{"compound": "berlinite aluminum phosphate", "space_group": "P3₂21", "method": "HSE06", "calculated min. direct gap [eV]": 7.459}
{"compound": "WMoTe4", "system": "sheet", "method": "HSE06", "calculated min. direct gap [eV]": 1.644}
{"compound": "YScNb2O8", "space_group": "P1", "method": "RPBE", "calculated min. direct gap [eV]": 3.019}
{"compound": "ScTaO4", "space_group": "P-4m2", "method": "GW (G₀W₀@PBE)", "calculated min. direct gap [eV]": 4.283}